Calculated properties

formula, space group, case, theory, result
Nb2PdS3Se3, Cm, "two-dimensional structure, thickness 1 layer", PBE+D3(BJ), average DOS within approximately ±0.2 eV of the Fermi level 0.181 states/eV per atom
InTiF4, P-43m, "neutral Ti vacancy, 24-atom cell", DFT-PBEsol, total spin moment ms of the cell 0.000 μ_B
SSeSn, P3m1, "Bi_Se defect (site 1 of 2), 1-in-8 replacement", PET-OMAD-S+D3(BJ) (machine-learned potential), energy of substitution 1.15 eV
Al3InN6Sc2, P3m1, -, DFT-PBE, E_form -1.11 eV/atom
ScSn3, P6_3/mmc, -, rSCAN, average DOS within approximately ±0.4 eV of the Fermi level 0.564 states/eV per atom
InGaP2, Pmn21, "(100) surface, 4.0 Å film", HSE06@PBE, electron affinity χ 3.44 eV
NaCl-type BiSc, -, "(0 0 1) facet, 15.0 Å thick film", DFT-PBE, average DOS within approximately ±0.2 eV of the Fermi level 0.192 states/eV per atom
AlN3Sr3, P6_3/m, -, DFT-PBE, volume 19.5 Å³ per atom